MnZrSe3 (C2/m, monoclinic) was studied in r2SCAN shifted to the HSE06 gap, where its theoretical absorption edge offset above E_g equals 0.60 eV, its direct absorption edge (α = 10 μm⁻¹) equals 1.94 eV, its optical absorption coefficient for vertical transitions at a wavelength of 589 nm equals 15 per μm and its maximum theoretical PV efficiency for a 0.5-micrometer-thick absorber (direct absorption only) equals 18.8 %.
Within HSE, TlCrAsO6 (C2, monoclinic) is found to have a theoretical direct band gap of 1.95 eV and a theoretical band-gap energy (incl. SOC) of 1.95 eV.
Rh5Ir4 (I4/mmm, tetragonal) was studied in r²SCAN, where its ρλ figure of merit along the worst transport axis equals 5.07 ×10⁻¹⁶ Ω m².
Y2InN (Cmcm) was studied in r²SCAN, where its d ln M/d ln V equals 0.15 and its bulk modulus equals 91.0 GPa.